Task: estimate the PBEsol result for Cs2TeCl4I2 [I4/m].
Answer: elastic stiffness coefficient c13 8.78 GPa, elastic stiffness coefficient c33 11.62 GPa, elastic stiffness coefficient c44 5.82 GPa, ν_VRH 0.299, longitudinal wave velocity of the polycrystalline aggregate 2.066 km/s and speed of sound (shear waves, polycrystal) 1.106 km/s